1. cubic VRuCoGa in F-43m: WC average DOS within approximately ±0.2 eV of the Fermi level 0.886 states/eV per atom, mean Fermi speed 1.791 10⁵ m/s, spin polarisation near the Fermi level 84.59 %, largest atomic spin magnetic moment 0.678 μ_B
2. LaAlSi2 in P-3m1, (11-20) surface, 6.2 Å film: r²SCAN+SOC (remark: doubtful) average DOS within approximately ±0.2 eV of the Fermi level 0.272 states/eV per atom
3. rhombohedral La₂Pd₆B in R-3m, (0001) face, 5.1 Å thick: hybrid DFT (HSE06) average DOS within approximately ±0.2 eV of the Fermi level 0.318 states/eV per atom
4. orthorhombic LaCuIn₂ in Cmcm: r²SCAN+SOC average DOS within approximately ±0.2 eV of the Fermi level 0.403 states/eV per atom
5. La5NS4 in R-3m, (11-20) surface, 4.0 Å film: DFT (PBEsol) average DOS within approximately ±0.2 eV of the Fermi level 1.004 states/eV per atom
6. orthorhombic VSnS₄ in Imma, (110) face, 9.8 Å thick: DFT (r2SCAN) average DOS within approximately ±0.2 eV of the Fermi level 0.210 states/eV per atom, largest atomic spin magnetic moment 1.387 μ_B
7. orthorhombic BaSrGe₃ in Cmcm, (001) face, 8.4 Å thick: rev-vdW-DF2 average DOS within approximately ±0.2 eV of the Fermi level 0.438 states/eV per atom
8. orthorhombic PdAu₂Al₆ in Immm: MS0 average DOS within approximately ±0.2 eV of the Fermi level 0.311 states/eV per atom